First-principles data

ScHf4N4 in I4/m / DFT (r2SCAN) / volume: 13 Å3/atom
BaSr2In6O12 in No. 174 / hybrid DFT (HSE06) / E_form: -2.0 eV/atom